Simulation summary

[rVV10] trigonal manganese ditelluride (P-3m1, trigonal): Hill-averaged Young's modulus = 38.89 GPa, second-order elastic constant C11 = 69.03 GPa, second-order elastic constant C12 = 20.95 GPa, second-order elastic constant C13 = 26.83 GPa, second-order elastic constant C33 = 42.99 GPa, second-order elastic constant C44 = 12.42 GPa